DFT results

compound & symmetry & theory & result \\
\hline
orthorhombic Sc$_{2}$GeP & No. 63 & Boltzmann equation in r2SCAN & Wigner coherence term as a fraction of the total lattice thermal conductivity at 300 K (r2SCAN, Boltzmann transport) 1.21 %; mean relative phonon linewidth at 300 K (BTE, r2SCAN) 0.57 % \\
orthorhombic Li$_{2}$Si$_{2}$O$_{5}$ & No. 37 & DFT-r2SCAN & Debye average elastic wave velocity (v$_{m}$) 5.11 km s⁻¹; fastest elastic wave speed in any crystal direction 8.54 km s⁻¹; speed of the slowest acoustic mode in its slowest direction 4.03 km s⁻¹; longitudinal acoustic impedance of the polycrystalline aggregate 19.3 MRayl; amorphous limit of the lattice thermal conductivity at 300 K from the Cahill model 1.43 W m⁻¹ K⁻¹ \\